Calculated properties

r2SCAN-D4/SMD//B3LYP-D4 with no outer waters gives the aqueous conversion of [Ce(C4H5O6)(H2O)6]²⁺ (square antiprismatic, doublet, ligand bound by 1 alcohol OH and 1 carboxyl O, protonated at alcohol O, carboxyl O and coordinated alcohol O) to [Ce(C4H5O6)(H2O)6]²⁺ (capped square antiprismatic, doublet, ligand bound by 2 alcohol OH and 1 carboxyl O, protonated at carboxyl O and coordinated alcohol O ×2) (ligand, in any protonation state: L-tartrate) (remark: not checked against measurements; Ce's f orbital was held fixed, which can move it by several kJ/mol) a standard Gibbs free energy change at 25 °C of 3.7 kJ mol⁻¹. r2SCAN gives an In atom (bonded to 6 O; 3.81 Å from the defect) at an O vacancy holding one H (charge +1; as H on metal; the missing O was bonded to 2 In and 2 Zn; nearest metals Zn at 1.9 Å, In at 2.2 Å, In at 2.3 Å, Zn at 2.7 Å and In at 3.8 Å) in amorphous In-Zn oxide (In:Zn = 5:1) (remark: such values missed their lab check, which had only other elements; a learned potential made the glass; the sign means little, as η is near 1) a ¹¹⁵In NMR quadrupolar coupling parameter C_Q of -183 MHz and an asymmetry parameter of the nuclear quadrupole interaction of 0.97.